Calculations on Ti3Nb2Al2C3 (R3m) with AM05 (remark: doubtful: it includes the strain energy of another functional's geometry) yield a formation energy of -0.75 eV/atom.